Benchmark for Th2Al (I4/mcm)

Lattice constant c
- calculated, r2SCAN: 5.628 Å
- lab: 5.86 Å (tetragonal, X-ray diffraction)
- lab: 5.861 Å (CuAl2 type)

Density
- calculated, r2SCAN: 9.63 g/cm³
- calculated, r²SCAN+rVV10: 9.76 g/cm³
- calculated, PBE: 9.65 g/cm³
- lab: 9.67 g/cm³ (tetragonal, theoretical density)
- lab: 9.61 g/cm³ (CuAl2 type (C16))
- lab: 9.63 g/cm³ (CuAl2 type (C16), calculated from measured cell, X-ray)

Lattice constant a
- calculated, r2SCAN: 7.723 Å
- lab: 7.614 Å (CuAl2 type)
- lab: 7.62 Å (tetragonal, X-ray diffraction)
- lab: 7.608 Å (83 K)

Band gap
- calculated, LDA: 0.00 eV
- calculated, r²SCAN+D3(BJ)-ATM: 0.00 eV
- calculated, r2SCAN: 0.00 eV
- calculated, rev-vdW-DF2: 0.00 eV
- calculated, r²SCAN+rVV10: 0.00 eV
- calculated, PBEsol: 0.00 eV
- calculated, r²SCAN+SOC: 0.00 eV
- calculated, PBE: 0.00 eV
- lab: 0 eV (C16 (Al2Cu type), a metal, no gap)

Superconducting temperature
- calculated, isotropic Eliashberg theory in PBEsol: 1.2 K
- calculated, anisotropic Eliashberg theory in PBEsol: 1.3 K
- lab: 0.1 K (C16 (Al2Cu type))